Simulation summary

crystal, space group, system, theory, DOS within ~0.4 eV of EF [states/eV per atom]
Nb2Cr2CN, P4mm, "Cl substituting for N, 1 in 4", PBEsol, 0.531